Task: estimate the r²SCAN result for a Ga atom (bonded to 4 O; 3.27 Å from the defect) at an O vacancy (charge 0; the missing O was bonded to 1 In and 2 Ga; nearest metals In at 1.6 Å, Ga at 1.6 Å, Ga at 2.5 Å, Ga at 3.3 Å and Ga at 3.6 Å) in a-InGaZnO4 at a low density of 4.75 g/cm³ (remark: such values missed their lab check; a learned potential made the glass; includes a lasting rearrangement of the glass).
Answer: C_Q(⁷¹Ga) 9.9 MHz and quadrupole asymmetry parameter η 0.46